Computed values

RuCoIr$_2$Si$_8$ (ruthenium cobalt iridium silicide) (No. 10) (-1.5% axial strain in the [010] direction) was studied in PBE, where its longest distance from Ru to its first shell of neighbours equals 2.509 Å and its mean transverse strain equals 0.635 %.

Within r2SCAN, the Ti-Ta-Ru compound TiTa$_5$Ru$_6$ (No. 10) ((010) in-plane biaxial strain of -3%) is found to have a longest distance from Ru to its first shell of neighbours of 3.082 Å and a strain normal to the (010) plane of 3.074 %.